Simulation summary

Formula  System  Functional  Remark  Energy change on dissociation at 0 K [eV]
unimolecular decomposition of the free SnHCl₂ cation to H + SnCl₂⁺  -  ωB97M-V//ωB97X-D3(BJ)  not checked against measurements  2.78
gas-phase dissociation Co(allyl)(CO)2⁻ → Co(CO)2 + allyl⁻  -  ωB97M-V//ωB97X-D3(BJ)  not checked against measurements; the double hybrid and the other functionals disagree  2.69
gas-phase dissociation MoCl3(PMe3)⁺ → MoCl2(PMe3)⁺ + Cl  -  ωB97M-V//ωB97X-D3(BJ)  not checked against measurements  3.84
the gas-phase dissociation MoO2Cl⁺ → MoOCl + O⁺  -  ωB97M-V//ωB97X-D3(BJ)  not checked against measurements  10.40
fragmentation pathway [NFBr]⁺ → NF + [Br]⁺ (gas phase)  -  ωB97M-V//ωB97X-D3(BJ)  not checked against measurements  2.74
the gas-phase dissociation BMe2(PH3)⁻ → BMe2⁻ + PH3  -  ωB97M-V//ωB97X-D3(BJ)  not checked against measurements  1.23
gas-phase dissociation TaCl4(acac)⁻ → TaCl4⁻ + acac  acac: acetylacetonato  ωB97M-V//ωB97X-D3(BJ)  not checked against measurements; a ground state's spin is unsure  4.56
loss of CO⁺ from gaseous FeCl(CO)₂⁺ to leave neutral FeCl(CO)  -  ωB97M-V//ωB97X-D3(BJ)  not checked against measurements  7.27
gas-phase bond cleavage in Y(SiH₃)Cl₂⁻ yielding Y(SiH₃)Cl + Cl⁻  -  ωB97M-V//ωB97X-D3(BJ)  not checked against measurements  3.35
gas-phase dissociation ZrH(NHMe)3⁺ → ZrH(NHMe)2⁺ + NHMe  -  ωB97M-V//ωB97X-D3(BJ)  not checked against measurements  2.21
dissociation of gaseous InCl₂(OCH₂CF₃)⁻ into InCl₂ and OCH₂CF₃⁻  -  ωB97M-V//ωB97X-D3(BJ)  not checked against measurements  3.04
gas-phase dissociation GaH3(NH3)⁺ (in loosely held pieces) → GaH2(NH3) + H⁺  -  ωB97M-V//ωB97X-D3(BJ)  not checked against measurements  8.45
anion dissociation (RuClBr₃⁻ → RuBr₃⁻ + Cl, gas phase)  -  ωB97M-V//ωB97X-D3(BJ)  not checked against measurements; a ground state's spin is unsure  2.61
the gas-phase dissociation nPrCOOH⁺ (rearranged) → nPr⁺ (rearranged) + HOCO  parent molecule: butyric acid  ωB97M-V//ωB97X-D3(BJ)  not checked against measurements  1.81
the gas-phase dissociation SiH3(OSiMe3)⁺ → SiH3 + OSiMe3⁺ (rearranged)  -  ωB97M-V//ωB97X-D3(BJ)  not checked against measurements  2.12
gas-phase dissociation BH3(thf)⁺ → BH2(thf) + H⁺  thf: tetrahydrofuran  ωB97M-V//ωB97X-D3(BJ)  not checked against measurements  9.26
gas-phase dissociation Ge(OH)(OtBu)⁺ → Ge(OH) + OtBu⁺ (rearranged)  -  ωB97M-V//ωB97X-D3(BJ)  not checked against measurements  0.81
gas-phase dissociation IrCp(CO)(SMe2)⁺ → IrCp(CO)⁺ + Me2S  -  ωB97M-V//ωB97X-D3(BJ)  not checked against measurements  2.71
gas-phase dissociation MoOCl(NEtMe)⁺ → MoCl(NEtMe) + O⁺  -  ωB97M-V//ωB97X-D3(BJ)  not checked against measurements  12.82
fragmentation pathway [NbFCl₂]⁺ → NbCl₂ + [F]⁺ (gas phase)  -  ωB97M-V//ωB97X-D3(BJ)  not checked against measurements  15.02
gas-phase dissociation Hf(NH2)2(NMe2)⁺ → Hf(NH2)(NMe2)⁺ + NH2  -  ωB97M-V//ωB97X-D3(BJ)  not checked against measurements  4.80
gas-phase dissociation AlMe2(O2CH)⁻ → AlMe2⁻ + O2CH  -  ωB97M-V//ωB97X-D3(BJ)  not checked against measurements; the ion is at best metastable  5.03
the gas-phase dissociation BCl2Br⁻ → BClBr + Cl⁻  -  ωB97M-V//ωB97X-D3(BJ)  not checked against measurements  2.10
gas-phase dissociation Al(CH2Ph)Cl2⁺ → Al(CH2Ph)Cl⁺ (rearranged) + Cl  -  ωB97M-V//ωB97X-D3(BJ)  not checked against measurements  3.19